Computed values

Calculations on the Mo(CH2CHCH2)(CO)* fragmentation step giving Mo(CO)* + CH2CHCH2* on an Mo(321) slab with rev-vdW-DF2 yield a Mo-C distance in the transition state (breaking bond) of 3.17 Å, a magnitude of the transition state's imaginary frequency (rigid slab) of 80 cm-1, a net Bader charge on the adsorbate in the transition state of -2.10 e and a zero-point correction to the forward barrier of -0.03 eV.